First-principles data

Ta3Nb2Au (Cmmm) / r2SCAN+SOC / energy of formation -0.08 eV/atom
NaAg2Cl3 (I4/mmm) / PBEsol / energy of formation -0.90 eV/atom
Hf4SSeTe6 (Pm) / r2SCAN+D3(BJ)-ATM / energy of formation -0.99 eV/atom
Ti₂V₆C₄As₃P (#8) / PET-OMat-S (machine-learned potential) / energy of formation -0.69 eV/atom
TaNbAu (#46) / MACE-MPA-0 (machine-learned potential) / energy of formation 0.12 eV/atom
Zr₃CuAl₃Si₂ (#189) / optB88-vdW (remark: doubtful: it includes the strain energy of another functional's geometry) / energy of formation -0.60 eV/atom
Ti4Ga2Sn5Ge (Cm) / PBEsol / energy of formation -0.34 eV/atom
BaBiLiSSe₂ (#63) / SCAN (remark: doubtful: it includes the strain energy of another functional's geometry) / energy of formation -1.34 eV/atom
RhPt₂Cu₂Ni₃ (#12) / AM05 (remark: doubtful: it includes the strain energy of another functional's geometry) / energy of formation -0.04 eV/atom
Hf₂TiSe₂Te₄ (#12) / rVV10 / energy of formation -0.87 eV/atom
Li₆AsPS₂Se₆ (#8) / LAK (remark: doubtful: it includes the strain energy of another functional's geometry) / energy of formation -0.92 eV/atom
YSc3BiTe3 (Amm2) / PET-MAD-S 1.6 (machine-learned potential) / energy of formation -1.25 eV/atom
Fe2NiPt4In (Fmmm) / r2SCAN / energy of formation -0.35 eV/atom
Y₃ZnAg₂ (#164) / LDA (remark: doubtful: it includes the strain energy of another functional's geometry) / energy of formation -0.34 eV/atom
Hf₄NbMoN₆ (#38) / mBEEF (remark: doubtful: it includes the strain energy of another functional's geometry) / energy of formation -1.45 eV/atom
MnPdPt₄ (#12) / r2SCAN+rVV10 (remark: not the ground state) / energy of formation -0.30 eV/atom